Simulation summary

At the HSE06 level, magnesium niobium oxide (Mg₃Nb₆O₁₁) (space group P-3m1) shows a theoretical smallest direct gap of 1.68 eV.